Relaxed structures from a DFT study of these cases:
- atomic O on the Co/Si-terminated CoSi2(110) surface; 1.2 O atoms/nm²
- subsurface interstitial O under the Co/Si-terminated CoSi2(110) surface; 1.2 O atoms/nm²
- inward diffusion of O at the Co/Si-terminated CoSi2(110) surface; 1.2 O atoms/nm²
- outward diffusion of O at the Co/Si-terminated CoSi2(110) surface; 1.2 O atoms/nm²
- the transition state for diffusion of O into the Co/Si-terminated CoSi2(110) surface; 1.2 O atoms/nm²

They can include metastable forms, forms that only their symmetry keeps from distorting, and reference structures, such as a clean host or a free molecule. Many lattices were held, and may come from another functional. Learned potentials proposed many of the starting structures, and made any amorphous part.

A slab (24 Co, 1 O and 48 Si atoms), relaxed in rev-vdW-DF2 with the first 24 atoms held:
73
Lattice="9.2596 0 0 -3.0865 8.73 0 0 0 23" pbc="T T F"
Si 0.772 1.091 5.5
Co 3.086 1.091 5.5
Si 5.401 1.091 5.5
Co 0 3.274 5.5
Si 2.315 3.274 5.5
Si 6.945 3.274 5.5
Si -0.772 5.456 5.5
Si 3.858 5.456 5.5
Co 6.173 5.456 5.5
Si 0.772 7.639 5.5
Co 3.086 7.639 5.5
Si 5.402 7.639 5.5
Co 0 0 7.39
Si 2.315 0 7.39
Si 6.945 0 7.39
Si -0.772 2.183 7.39
Si 3.858 2.183 7.39
Co 6.173 2.183 7.39
Si 0.772 4.365 7.39
Co 3.087 4.365 7.39
Si 5.401 4.365 7.39
Si -2.315 6.548 7.39
Co 0 6.548 7.39
Si 2.315 6.548 7.39
Si 2.274 3.217 9.211
Si 3.898 5.514 9.212
Si 0.764 1.08 9.308
Co 3.089 1.07 9.287
Si 5.409 1.108 9.303
Co -0.021 3.268 9.287
Si 6.932 3.261 9.303
Si -0.759 5.469 9.302
Co 6.193 5.461 9.287
Si 0.764 7.623 9.302
Si 5.409 7.65 9.308
Co 3.085 7.66 9.287
Co 3.086 4.365 10.971
Co -0.001 0 11.211
Si 6.94 0.001 11.198
Si -0.774 2.187 11.198
Si 3.866 2.17 11.171
Co 6.172 2.184 11.235
Si 0.757 4.369 11.171
Si 5.415 4.362 11.171
Si -2.312 6.544 11.196
Co 0.001 6.547 11.233
Si 2.306 6.56 11.171
Si -0.768 8.729 11.195
Si 2.227 3.146 12.836
Si 3.949 5.582 12.836
Co 3.077 1.091 13.079
Co 0.007 3.266 13.082
Co 6.17 5.465 13.079
Co 3.096 7.635 13.081
Si 0.743 1.049 13.164
Si 5.392 1.126 13.182
Si 6.909 3.271 13.182
Si -0.735 5.46 13.18
Si 0.781 7.603 13.181
Si 5.431 7.68 13.164
O 3.097 4.358 13.678
Co -0.001 0.001 15.021
Si 6.915 0.031 15.01
Si 8.448 2.199 15.008
Si -2.275 6.531 15.01
Si -0.743 8.699 15.011
Si 3.756 2.064 15.114
Co 6.087 2.244 15.058
Si 0.706 4.235 15.111
Si 5.479 4.501 15.114
Co 0.086 6.486 15.055
Si 2.416 6.654 15.112
Co 3.096 4.358 15.543

A slab (24 Co, 1 O and 48 Si atoms), relaxed in rev-vdW-DF2 with the first 24 atoms held:
73
Lattice="9.2596 0 0 -3.0865 8.73 0 0 0 23" pbc="T T F"
Si 0.772 1.091 5.5
Co 3.086 1.091 5.5
Si 5.401 1.091 5.5
Co 0 3.274 5.5
Si 2.315 3.274 5.5
Si 6.945 3.274 5.5
Si -0.772 5.456 5.5
Si 3.858 5.456 5.5
Co 6.173 5.456 5.5
Si 0.772 7.639 5.5
Co 3.086 7.639 5.5
Si 5.402 7.639 5.5
Co 0 0 7.39
Si 2.315 0 7.39
Si 6.945 0 7.39
Si -0.772 2.183 7.39
Si 3.858 2.183 7.39
Co 6.173 2.183 7.39
Si 0.772 4.365 7.39
Co 3.087 4.365 7.39
Si 5.401 4.365 7.39
Si -2.315 6.548 7.39
Co 0 6.548 7.39
Si 2.315 6.548 7.39
Co 3.086 7.639 9.227
Si 0.775 1.083 9.305
Co 3.091 1.088 9.295
Si 5.402 1.133 9.286
Co 0 3.274 9.283
Si 2.324 3.273 9.305
Si 6.936 3.275 9.305
Si 3.858 5.415 9.286
Si -0.775 5.464 9.305
Co 6.169 5.459 9.295
Si 0.732 7.624 9.286
Si 5.44 7.653 9.286
Si 2.142 6.303 11.049
Si 7.117 0.244 11.052
Co 0.016 0.014 11.233
Si 2.331 0.004 11.2
Si 3.86 2.166 11.2
Co 6.181 2.203 11.233
Si -0.72 2.255 11.221
Si 0.72 4.292 11.221
Co 3.078 4.345 11.233
Si 5.399 4.383 11.2
Co -0.017 6.533 11.233
Si 6.927 6.544 11.2
O 3.086 7.639 11.402
Co 3.122 1.066 13.057
Co -0.001 3.274 13.104
Co 6.135 5.483 13.057
Si 0.798 1.085 13.17
Si 5.429 1.157 13.215
Si 2.329 3.251 13.169
Si 6.929 3.298 13.17
Si 3.829 5.392 13.216
Si -0.8 5.463 13.17
Si 0.719 7.591 13.215
Si 5.452 7.688 13.216
Co 3.085 7.64 13.387
Si 2.38 0.035 15.02
Si 7.044 0.144 14.979
Si 3.846 2.109 15.02
Si 5.411 4.44 15.02
Si 2.213 6.405 14.978
Si 6.877 6.514 15.02
Co 0.069 0.038 15.076
Si -0.733 2.24 15.057
Co 6.183 2.262 15.076
Si 0.731 4.309 15.057
Co 3.074 4.287 15.076
Co -0.071 6.511 15.076

A slab (24 Co, 1 O and 48 Si atoms), relaxed in rev-vdW-DF2 with the first 24 atoms held:
73
Lattice="9.2596 0 0 -3.0865 8.73 0 0 0 23" pbc="T T F"
Si 0.772 1.091 5.5
Co 3.086 1.091 5.5
Si 5.401 1.091 5.5
Co 0 3.274 5.5
Si 2.315 3.274 5.5
Si 6.945 3.274 5.5
Si -0.772 5.456 5.5
Si 3.858 5.456 5.5
Co 6.173 5.456 5.5
Si 0.772 7.639 5.5
Co 3.086 7.639 5.5
Si 5.402 7.639 5.5
Co 0 0 7.39
Si 2.315 0 7.39
Si 6.945 0 7.39
Si -0.772 2.183 7.39
Si 3.858 2.183 7.39
Co 6.173 2.183 7.39
Si 0.772 4.365 7.39
Co 3.087 4.365 7.39
Si 5.401 4.365 7.39
Si -2.315 6.548 7.39
Co 0 6.548 7.39
Si 2.315 6.548 7.39
Si 3.829 5.472 9.244
Si 0.767 1.089 9.309
Co 3.074 1.083 9.276
Si 5.4 1.073 9.278
Co 0 3.277 9.296
Si 2.316 3.281 9.304
Si 6.952 3.26 9.261
Si -0.741 5.467 9.305
Co 6.197 5.455 9.299
Si 0.775 7.633 9.303
Co 3.091 7.628 9.278
Si 5.426 7.652 9.302
Co 6.185 2.063 11.133
Si 3.844 2.167 11.145
Si 5.29 4.514 11.062
Si 2.359 0.017 11.211
Si -0.716 2.169 11.22
Si 0.791 4.363 11.195
Co 3.112 4.372 11.206
Si -2.278 6.579 11.183
Co 0.028 6.551 11.216
Si 2.347 6.56 11.2
Co -3.04 8.728 11.22
Si 3.902 8.702 11.17
O 6.199 3.696 12.239
Si 0.825 1.097 13.147
Co 3.172 1.121 13.085
Co 0.071 3.282 13.077
Si 3.893 5.474 13.149
Co 6.247 5.535 13.112
Si 0.841 7.642 13.137
Co 3.158 7.642 13.064
Si 5.497 1.062 13.207
Si 2.385 3.311 13.155
Si -0.653 5.504 13.19
Si 5.478 7.675 13.172
Si 7.196 3.35 13.578
Si 3.972 2.232 14.939
Co 0.107 0.004 15.041
Si 2.407 0.007 14.95
Si 0.853 4.334 15.04
Co 3.183 4.396 15.02
Si -2.268 6.525 15.046
Co 0.095 6.572 15.033
Si 2.412 6.598 15.003
Si 3.935 8.696 15.01
Co 6.269 2.158 15.101
Si -0.52 2.208 15.173
Si 5.498 4.487 15.162

A slab (24 Co, 1 O and 48 Si atoms), relaxed in rev-vdW-DF2 with the first 24 atoms held:
73
Lattice="9.2596 0 0 -3.0865 8.73 0 0 0 23" pbc="T T F"
Si 0.772 1.091 5.5
Co 3.086 1.091 5.5
Si 5.401 1.091 5.5
Co 0 3.274 5.5
Si 2.315 3.274 5.5
Si 6.945 3.274 5.5
Si -0.772 5.456 5.5
Si 3.858 5.456 5.5
Co 6.173 5.456 5.5
Si 0.772 7.639 5.5
Co 3.086 7.639 5.5
Si 5.402 7.639 5.5
Co 0 0 7.39
Si 2.315 0 7.39
Si 6.945 0 7.39
Si -0.772 2.183 7.39
Si 3.858 2.183 7.39
Co 6.173 2.183 7.39
Si 0.772 4.365 7.39
Co 3.087 4.365 7.39
Si 5.401 4.365 7.39
Si -2.315 6.548 7.39
Co 0 6.548 7.39
Si 2.315 6.548 7.39
Si -0.816 5.393 9.214
Si 0.816 7.702 9.214
Si 0.777 1.071 9.318
Co 3.1 1.13 9.28
Si 5.413 1.108 9.305
Co -0.013 3.235 9.28
Si 2.31 3.294 9.318
Si 6.933 3.257 9.305
Co 6.141 5.43 9.28
Si 3.837 5.454 9.317
Si 5.423 7.641 9.317
Co 3.119 7.664 9.28
Co 0 6.547 10.897
Si 2.327 0.036 11.164
Si -0.759 2.177 11.227
Si 3.846 2.187 11.227
Co 6.174 2.182 11.211
Si 0.76 4.329 11.164
Co 3.079 4.37 11.241
Si 5.393 4.374 11.226
Si 6.915 6.525 11.161
Si 2.345 6.569 11.161
Co -3.078 8.725 11.241
Si 3.868 8.72 11.226
O 0.001 6.547 12.771
Co 3.084 1.055 13.099
Si 5.415 1.115 13.137
Si 6.932 3.249 13.137
Co 0.005 3.309 13.099
Co 6.209 5.47 13.098
Co 3.051 7.624 13.098
Si 0.766 1.078 13.173
Si 2.322 3.286 13.172
Si 3.849 5.446 13.168
Si 5.412 7.648 13.168
Si -0.834 5.359 13.634
Si 0.836 7.734 13.634
Si -0.755 2.203 15.014
Si 3.843 2.161 15.014
Co 6.174 2.182 15.008
Si 5.413 4.38 15.001
Si 3.848 8.713 15.001
Co 9.249 0.005 15.05
Si 2.302 0.089 15.147
Si 0.786 4.275 15.147
Co 3.099 4.359 15.05
Si 6.863 6.537 15.135
Si 2.398 6.557 15.135
Co 0 6.547 15.482

A slab (24 Co, 1 O and 48 Si atoms), relaxed in rev-vdW-DF2 with the first 24 atoms held:
73
Lattice="9.2596 0 0 -3.0865 8.73 0 0 0 23" pbc="T T F"
Si 0.772 1.091 5.5
Co 3.086 1.091 5.5
Si 5.401 1.091 5.5
Co 0 3.274 5.5
Si 2.315 3.274 5.5
Si 6.945 3.274 5.5
Si -0.772 5.456 5.5
Si 3.858 5.456 5.5
Co 6.173 5.456 5.5
Si 0.772 7.639 5.5
Co 3.086 7.639 5.5
Si 5.402 7.639 5.5
Co 0 0 7.39
Si 2.315 0 7.39
Si 6.945 0 7.39
Si -0.772 2.183 7.39
Si 3.858 2.183 7.39
Co 6.173 2.183 7.39
Si 0.772 4.365 7.39
Co 3.087 4.365 7.39
Si 5.401 4.365 7.39
Si -2.315 6.548 7.39
Co 0 6.548 7.39
Si 2.315 6.548 7.39
Si 5.431 7.623 9.244
Si 0.771 1.084 9.303
Co 3.087 1.089 9.296
Si 5.395 1.104 9.262
Co 0.012 3.282 9.277
Si 2.318 3.276 9.308
Si 6.945 3.292 9.279
Si 3.833 5.443 9.302
Si -0.776 5.462 9.302
Co 6.168 5.467 9.276
Si 0.742 7.628 9.305
Co 3.063 7.641 9.3
Si -0.758 2.198 11.147
Co 6.16 2.304 11.135
Si 3.971 8.57 11.067
Si 2.296 0.001 11.193
Si 3.803 2.198 11.219
Si 0.727 4.346 11.212
Co 3.04 4.368 11.22
Si 5.356 4.395 11.169
Co -0.03 6.543 11.213
Si 2.276 6.517 11.183
Si 6.912 6.535 11.199
Co 6.148 8.724 11.206
O 6.151 0.676 12.237
Co 3.016 1.084 13.074
Co -0.086 3.244 13.091
Si 2.263 3.268 13.145
Si -0.843 5.455 13.137
Co 6.102 5.453 13.062
Co 3.014 7.56 13.11
Si 0.702 1.054 13.154
Si 6.847 3.305 13.208
Si 3.783 5.42 13.171
Si 0.655 7.592 13.185
Si 5.368 7.619 13.151
Si 5.151 1.013 13.576
Si 8.368 2.125 14.936
Si 0.684 4.367 14.946
Si 2.235 0.032 15.036
Co 2.982 4.361 15.041
Si 5.33 4.407 15.016
Co -0.095 6.528 15.031
Si 6.845 6.492 15.009
Si 2.269 6.571 15.045
Co 6.079 8.698 15.021
Co 6.072 2.207 15.1
Si 3.606 2.157 15.168
Si 3.762 8.609 15.162

A slab (24 Co, 1 O and 48 Si atoms), relaxed in rev-vdW-DF2 with the first 24 atoms held:
73
Lattice="9.2596 0 0 -3.0865 8.73 0 0 0 23" pbc="T T F"
Si 0.772 1.091 5.5
Co 3.086 1.091 5.5
Si 5.401 1.091 5.5
Co 0 3.274 5.5
Si 2.315 3.274 5.5
Si 6.945 3.274 5.5
Si -0.772 5.456 5.5
Si 3.858 5.456 5.5
Co 6.173 5.456 5.5
Si 0.772 7.639 5.5
Co 3.086 7.639 5.5
Si 5.402 7.639 5.5
Co 0 0 7.39
Si 2.315 0 7.39
Si 6.945 0 7.39
Si -0.772 2.183 7.39
Si 3.858 2.183 7.39
Co 6.173 2.183 7.39
Si 0.772 4.365 7.39
Co 3.087 4.365 7.39
Si 5.401 4.365 7.39
Si -2.315 6.548 7.39
Co 0 6.548 7.39
Si 2.315 6.548 7.39
Si 0.816 1.153 9.215
Si 5.357 7.575 9.214
Co 3.119 1.117 9.28
Si 5.422 1.093 9.318
Co 0.014 3.313 9.279
Si 2.327 3.29 9.305
Si 6.949 3.253 9.318
Si 3.846 5.439 9.305
Co 6.16 5.417 9.28
Si -0.776 5.477 9.317
Si 0.751 7.636 9.318
Co 3.054 7.613 9.28
Co 6.172 8.729 10.896
Si 2.344 0.022 11.163
Si -0.76 2.217 11.16
Si 3.867 2.172 11.227
Co 6.181 2.177 11.242
Si 0.76 4.37 11.225
Co 3.087 4.365 11.212
Si 5.414 4.36 11.228
Si 6.934 6.512 11.163
Co -0.007 6.553 11.241
Si 2.306 6.557 11.228
Si 3.828 8.707 11.163
O 9.257 -0.001 12.771
Co 3.053 1.075 13.099
Co -0.004 3.236 13.097
Si 2.332 3.295 13.136
Si 3.841 5.434 13.138
Co 6.175 5.494 13.1
Co 3.12 7.653 13.1
Si 5.412 1.1 13.171
Si 6.937 3.262 13.17
Si -0.767 5.469 13.168
Si 0.762 7.628 13.171
Si 0.839 1.184 13.632
Si 5.334 7.546 13.639
Si 3.844 2.161 15.008
Si 0.76 4.349 15.004
Co 3.086 4.363 15.008
Si 5.414 4.382 15.007
Si 2.327 6.566 15.012
Si 2.4 0.012 15.141
Co 6.161 2.19 15.051
Si -0.788 2.265 15.134
Co 0.009 6.539 15.05
Si 6.962 6.463 15.14
Si 3.769 8.715 15.145
Co -0.001 0.003 15.482

A slab (24 Co, 1 O and 48 Si atoms), relaxed in rev-vdW-DF2 with the first 24 atoms held:
73
Lattice="9.2596 0 0 -3.0865 8.73 0 0 0 23" pbc="T T F"
Si 0.772 1.091 5.5
Co 3.086 1.091 5.5
Si 5.401 1.091 5.5
Co 0 3.274 5.5
Si 2.315 3.274 5.5
Si 6.945 3.274 5.5
Si -0.772 5.456 5.5
Si 3.858 5.456 5.5
Co 6.173 5.456 5.5
Si 0.772 7.639 5.5
Co 3.086 7.639 5.5
Si 5.402 7.639 5.5
Co 0 0 7.39
Si 2.315 0 7.39
Si 6.945 0 7.39
Si -0.772 2.183 7.39
Si 3.858 2.183 7.39
Co 6.173 2.183 7.39
Si 0.772 4.365 7.39
Co 3.087 4.365 7.39
Si 5.401 4.365 7.39
Si -2.315 6.548 7.39
Co 0 6.548 7.39
Si 2.315 6.548 7.39
Si 0.764 1.066 9.3
Co 3.08 1.099 9.278
Si 5.399 1.102 9.301
Si 6.967 3.246 9.282
Co 0.024 3.266 9.292
Si 2.349 3.3 9.323
Si -0.747 5.442 9.266
Co 6.179 5.448 9.332
Si 3.839 5.453 9.281
Si 0.756 7.632 9.303
Co 3.077 7.635 9.279
Si 5.386 7.653 9.26
Si 5.367 4.296 11.079
Si -2.274 6.625 11.06
Si 2.321 0.013 11.163
Si 6.901 0.004 11.166
Si -0.752 2.163 11.164
Si 3.846 2.164 11.174
Co 6.171 2.203 11.218
Si 0.815 4.338 11.178
Co -0.042 6.521 11.206
Si 2.286 6.562 11.172
Co 6.14 8.674 11.222
Co 3.163 4.415 11.286
Co 3.048 1.095 13.029
Co 0.128 3.157 13.022
O 7.067 4.789 13.047
Co 3.014 7.662 13.023
Si 5.338 1.1 13.133
Si 7.058 3.037 13.136
Si -0.547 5.384 13.099
Si 0.719 7.646 13.121
Si 5.28 7.719 13.139
Si 0.755 0.992 13.16
Si 2.397 3.295 13.179
Si 3.895 5.527 13.246
Co 6.315 6.057 14.244
Si 2.366 0.085 14.988
Si 3.784 2.131 15.048
Si -0.741 2.162 15.018
Co 6.144 2.204 14.973
Si 0.681 4.246 15.015
Co 3.027 4.412 15.041
Co -0.039 6.499 14.973
Si 2.278 6.61 14.998
Co 6.104 8.647 15.012
Si 3.765 8.708 14.996
Si 5.257 4.282 15.162
Si -1.976 7.018 16.014

A slab (24 Co, 1 O and 48 Si atoms), relaxed in rev-vdW-DF2 with the first 24 atoms held:
73
Lattice="9.2596 0 0 -3.0865 8.73 0 0 0 23" pbc="T T F"
Si 0.772 1.091 5.5
Co 3.086 1.091 5.5
Si 5.401 1.091 5.5
Co 0 3.274 5.5
Si 2.315 3.274 5.5
Si 6.945 3.274 5.5
Si -0.772 5.456 5.5
Si 3.858 5.456 5.5
Co 6.173 5.456 5.5
Si 0.772 7.639 5.5
Co 3.086 7.639 5.5
Si 5.402 7.639 5.5
Co 0 0 7.39
Si 2.315 0 7.39
Si 6.945 0 7.39
Si -0.772 2.183 7.39
Si 3.858 2.183 7.39
Co 6.173 2.183 7.39
Si 0.772 4.365 7.39
Co 3.087 4.365 7.39
Si 5.401 4.365 7.39
Si -2.315 6.548 7.39
Co 0 6.548 7.39
Si 2.315 6.548 7.39
Si 5.371 1.053 9.219
Si 0.777 1.124 9.257
Co 3.075 1.091 9.287
Si 6.946 3.243 9.295
Co 0.001 3.306 9.293
Si 2.327 3.297 9.324
Si -0.763 5.482 9.317
Si 3.835 5.457 9.279
Si 0.733 7.616 9.324
Co 3.058 7.605 9.255
Si 5.395 7.63 9.258
Co 6.178 5.455 9.352
Si 5.333 4.236 11.025
Co 0.004 0.051 11.121
Co 6.145 2.027 11.122
Si 3.889 8.684 11.069
Si 2.313 0.016 11.195
Si -0.776 2.204 11.16
Si 3.829 2.17 11.199
Si 0.779 4.361 11.206
Co 3.12 4.403 11.247
Si -2.33 6.632 11.209
Si 2.284 6.559 11.174
Co -0.042 6.533 11.285
O 6.222 4.319 12.498
Co 3.031 7.772 12.957
Si 5.28 7.83 12.99
Si 0.785 1.113 13.073
Co 3.071 1.091 13.081
Si 7.07 2.973 13.129
Co 0.001 3.282 13.073
Si 2.341 3.304 13.15
Si 3.81 5.6 13.133
Si 5.354 1.163 13.167
Si 0.776 7.624 13.208
Si -0.637 5.512 13.318
Co 6.255 5.928 13.503
Co -2.998 8.579 14.841
Si 2.467 0.014 15.043
Si 6.993 0.059 14.976
Si 3.827 2.228 15.013
Co 6.182 2.253 15.005
Si 5.313 4.375 15.039
Co 3.037 4.506 15.004
Si 2.579 6.784 15.032
Si -0.676 2.091 15.094
Si 0.728 4.181 15.063
Co 0.344 6.469 15.196
Si -1.88 6.6 15.294

A slab (24 Co, 1 O and 48 Si atoms), relaxed in rev-vdW-DF2 with the first 24 atoms held:
73
Lattice="9.2596 0 0 -3.0865 8.73 0 0 0 23" pbc="T T F"
Si 0.772 1.091 5.5
Co 3.086 1.091 5.5
Si 5.401 1.091 5.5
Co 0 3.274 5.5
Si 2.315 3.274 5.5
Si 6.945 3.274 5.5
Si -0.772 5.456 5.5
Si 3.858 5.456 5.5
Co 6.173 5.456 5.5
Si 0.772 7.639 5.5
Co 3.086 7.639 5.5
Si 5.402 7.639 5.5
Co 0 0 7.39
Si 2.315 0 7.39
Si 6.945 0 7.39
Si -0.772 2.183 7.39
Si 3.858 2.183 7.39
Co 6.173 2.183 7.39
Si 0.772 4.365 7.39
Co 3.087 4.365 7.39
Si 5.401 4.365 7.39
Si -2.315 6.548 7.39
Co 0 6.548 7.39
Si 2.315 6.548 7.39
Si 0.77 1.088 9.281
Co 3.086 1.092 9.282
Si 5.402 1.096 9.292
Co -0.009 3.28 9.275
Si 2.318 3.276 9.281
Si 6.937 3.264 9.298
Si 3.858 5.449 9.291
Si -0.765 5.467 9.298
Co 6.182 5.45 9.316
Si 0.767 7.637 9.292
Co 3.088 7.638 9.271
Si 5.407 7.641 9.29
Si -0.757 2.157 11.141
Si 0.801 4.359 11.14
Si 2.315 0.006 11.178
Co 9.255 0.008 11.183
Si 3.853 2.18 11.178
Co 6.171 2.181 11.207
Co 3.078 4.366 11.184
Si 5.363 4.364 11.19
Si -2.327 6.584 11.19
Co 0.002 6.551 11.208
Si 2.319 6.559 11.157
Si 3.849 8.722 11.157
Co 3.064 1.108 13.036
Co 0.072 3.223 13.025
O 7.615 4.44 12.995
Co 3.074 7.647 13.024
Si 0.77 1.064 13.13
Si 5.337 1.051 13.132
Si 6.956 2.889 13.149
Si 2.34 3.284 13.132
Si 3.766 5.453 13.128
Si -0.395 5.569 13.15
Co 6.026 5.559 13.14
Si 0.786 7.713 13.132
Si 5.374 7.725 13.126
Si 5.279 4.244 14.882
Si -2.241 6.705 14.881
Co -0.01 0.05 15.015
Si 2.348 0.079 15.035
Si 3.795 2.124 15.035
Co 6.161 2.145 15.008
Co 3.036 4.357 15.018
Co 0.032 6.571 15.008
Si 2.38 6.591 14.993
Si 3.84 8.655 14.993
Si -0.721 2.244 15.067
Si 0.731 4.294 15.07

A slab (24 Co, 1 O and 48 Si atoms), relaxed in rev-vdW-DF2 with the first 24 atoms held:
73
Lattice="9.2596 0 0 -3.0865 8.73 0 0 0 23" pbc="T T F"
Si 0.772 1.091 5.5
Co 3.086 1.091 5.5
Si 5.401 1.091 5.5
Co 0 3.274 5.5
Si 2.315 3.274 5.5
Si 6.945 3.274 5.5
Si -0.772 5.456 5.5
Si 3.858 5.456 5.5
Co 6.173 5.456 5.5
Si 0.772 7.639 5.5
Co 3.086 7.639 5.5
Si 5.402 7.639 5.5
Co 0 0 7.39
Si 2.315 0 7.39
Si 6.945 0 7.39
Si -0.772 2.183 7.39
Si 3.858 2.183 7.39
Co 6.173 2.183 7.39
Si 0.772 4.365 7.39
Co 3.087 4.365 7.39
Si 5.401 4.365 7.39
Si -2.315 6.548 7.39
Co 0 6.548 7.39
Si 2.315 6.548 7.39
Si 0.772 1.078 9.291
Co 3.088 1.095 9.275
Si 5.409 1.106 9.304
Co -0.001 3.27 9.266
Si 2.313 3.273 9.283
Si 6.936 3.259 9.31
Co 6.168 5.447 9.306
Si -0.78 5.452 9.28
Si 3.857 5.455 9.285
Si 0.77 7.644 9.284
Co 3.091 7.645 9.27
Si 5.405 7.638 9.288
Si 0.777 4.376 11.145
Si 2.287 6.527 11.128
Si 2.312 0.008 11.171
Si -0.748 2.175 11.153
Si 3.855 2.177 11.177
Co 6.171 2.189 11.241
Co 3.092 4.355 11.17
Si 5.41 4.373 11.224
Si 6.922 6.531 11.223
Co -0.025 6.554 11.164
Si 3.846 8.724 11.171
Co 6.168 8.715 11.192
Co 3.087 1.094 13.031
Co 0.003 3.324 13.004
Co 3.052 7.579 12.971
Si 5.41 1.045 13.135
Si 0.768 1.11 13.086
Si 7.034 3.175 13.103
Si 2.335 3.278 13.116
Si 3.817 5.429 13.089
Si -0.751 5.502 13.099
Co 6.17 5.474 13.118
Si 0.745 7.641 13.09
Si 5.372 7.667 13.103
O 6.359 3.882 14.626
Co -0.062 6.619 14.948
Si 2.262 0.12 14.994
Co 9.097 0.143 14.972
Co 6.427 1.866 14.996
Si 3.915 2.133 14.992
Si -0.497 2.343 15.02
Si 0.752 4.419 14.975
Co 3.092 4.354 14.981
Si 2.267 6.535 14.958
Si -2.375 6.744 15.008
Si 3.74 8.427 15.027
Si 5.208 4.988 15.291

A slab (24 Co, 1 O and 48 Si atoms), relaxed in rev-vdW-DF2 with the first 24 atoms held:
73
Lattice="9.2596 0 0 -3.0865 8.73 0 0 0 23" pbc="T T F"
Si 0.772 1.091 5.5
Co 3.086 1.091 5.5
Si 5.401 1.091 5.5
Co 0 3.274 5.5
Si 2.315 3.274 5.5
Si 6.945 3.274 5.5
Si -0.772 5.456 5.5
Si 3.858 5.456 5.5
Co 6.173 5.456 5.5
Si 0.772 7.639 5.5
Co 3.086 7.639 5.5
Si 5.402 7.639 5.5
Co 0 0 7.39
Si 2.315 0 7.39
Si 6.945 0 7.39
Si -0.772 2.183 7.39
Si 3.858 2.183 7.39
Co 6.173 2.183 7.39
Si 0.772 4.365 7.39
Co 3.087 4.365 7.39
Si 5.401 4.365 7.39
Si -2.315 6.548 7.39
Co 0 6.548 7.39
Si 2.315 6.548 7.39
Si 2.285 3.237 9.221
Si 0.733 1.069 9.324
Co 3.058 1.057 9.25
Si 5.397 1.083 9.256
Co -0.012 3.274 9.288
Si 6.95 3.307 9.257
Si 3.856 5.422 9.299
Si -0.761 5.48 9.325
Co 6.171 5.488 9.295
Si 0.749 7.64 9.279
Si 5.41 7.666 9.319
Co 3.092 7.637 9.352
Si 2.248 6.418 11.029
Si 3.895 2.138 11.059
Co 6.18 2.234 11.122
Co 3.053 4.206 11.132
Si 2.283 0.015 11.173
Si 6.929 0.089 11.205
Si -0.772 2.202 11.198
Si 0.737 4.357 11.201
Si 5.396 4.387 11.163
Si -2.309 6.546 11.204
Co 0.033 6.589 11.247
Co 6.128 8.718 11.29
O 3.137 6.512 12.503
Co 3.023 1.242 12.948
Si 5.272 1.291 12.991
Co -0.017 3.279 13.083
Si 6.958 3.301 13.072
Si 3.982 5.162 13.131
Co 6.174 5.47 13.076
Si 0.725 7.795 13.131
Si 0.768 1.082 13.216
Si 2.263 3.363 13.184
Si -0.746 5.493 13.151
Si 5.534 7.698 13.321
Co 3.165 8.124 13.507
Co 6.26 2.041 14.839
Si 2.576 0.254 15.026
Si 3.906 2.254 14.97
Si 0.731 4.421 15.022
Co 3.096 4.452 15.016
Si 2.215 6.571 15.044
Co -0.056 6.705 14.999
Si -0.621 2.211 15.057
Si 5.495 4.283 15.095
Si 6.897 6.369 15.067
Co -2.74 8.653 15.202
Si 7.384 0.063 15.295

A slab (24 Co, 1 O and 48 Si atoms), relaxed in rev-vdW-DF2 with the first 24 atoms held:
73
Lattice="9.2596 0 0 -3.0865 8.73 0 0 0 23" pbc="T T F"
Si 0.772 1.091 5.5
Co 3.086 1.091 5.5
Si 5.401 1.091 5.5
Co 0 3.274 5.5
Si 2.315 3.274 5.5
Si 6.945 3.274 5.5
Si -0.772 5.456 5.5
Si 3.858 5.456 5.5
Co 6.173 5.456 5.5
Si 0.772 7.639 5.5
Co 3.086 7.639 5.5
Si 5.402 7.639 5.5
Co 0 0 7.39
Si 2.315 0 7.39
Si 6.945 0 7.39
Si -0.772 2.183 7.39
Si 3.858 2.183 7.39
Co 6.173 2.183 7.39
Si 0.772 4.365 7.39
Co 3.087 4.365 7.39
Si 5.401 4.365 7.39
Si -2.315 6.548 7.39
Co 0 6.548 7.39
Si 2.315 6.548 7.39
Si 0.767 1.088 9.288
Co 3.079 1.096 9.284
Si 5.398 1.09 9.285
Co 0 3.274 9.295
Si 2.316 3.279 9.289
Si 6.944 3.268 9.288
Si -0.766 5.459 9.288
Si 3.863 5.458 9.284
Co 6.18 5.451 9.284
Si 0.772 7.643 9.284
Co 3.087 7.639 9.282
Si 5.402 7.634 9.285
Si 6.949 0.006 11.168
Si 3.859 2.188 11.17
Co 6.167 2.175 11.182
Si 8.479 2.17 11.173
Si 0.781 4.377 11.173
Co 3.093 4.373 11.182
Si 5.4 4.36 11.17
Si 2.311 6.541 11.168
Si -2.31 6.55 11.17
Co 0.005 6.556 11.182
Si -0.776 8.727 11.17
Co 6.168 8.722 11.182
Co 3.095 1.085 13.026
Co 0 3.274 13.028
Co 6.165 5.462 13.027
Co 3.087 7.639 13.03
Si 0.775 1.091 13.085
Si 5.416 1.09 13.124
Si 2.316 3.271 13.085
Si 6.944 3.276 13.085
Si -0.774 5.456 13.085
Si 3.845 5.457 13.125
Si 0.778 7.625 13.125
Si 5.397 7.651 13.125
Si -0.764 2.192 14.94
Si 3.877 2.169 14.919
Si 0.766 4.355 14.939
Si 5.384 4.377 14.92
Si 6.927 6.56 14.92
Si -0.753 8.716 14.919
Co 0.032 0.041 14.955
Co 6.202 2.225 14.954
Co 3.059 4.321 14.955
Co -0.03 6.506 14.954
Si 2.322 6.556 14.969
Si 3.853 8.721 14.969
O 3.086 7.639 16.037
